With r²SCANh, we obtain for Sr24Ti7GeO40 (I-4m2) a calculated bandgap energy of 4.40 eV.